Calculated properties

Formula & Space group & Case & Functional & Result \\
\hline
orthorhombic ordered Ba0.5Sr0.5CuO2 & Amm2 & - & DFT-PBEsol & N(E) within ~0.2 eV of EF 0.180 states/eV per atom \\
tetragonal Cs2PdI6 & I4/mmm & (001) plane strained biaxially by -0.5% & MACE-MPA-0 (machine-learned potential) & strain energy Es 0.179 meV atom⁻¹; average in-plane normal stress (+ tensile, − compressive) -0.130 GPa \\
Ge2MoCrTe6 & - & two-dimensional (2D) nanosheet, both in-plane lattice constants changed by +1% & DFT (LDA) & largest single-site spin moment (m_max) 2.935 μ_B \\
trigonal TiSiC2 & P3m1 & +4.5% axial strain in the [1-100] direction & DFT (r2SCAN) & average strain perpendicular to the loading direction -0.970 % \\